Calculated properties

zinc blende aluminum phosphide, uniaxially strained by -0.75% along [001] by BLYP+D3(BJ) -> cell volume per atom 20 A^3/atom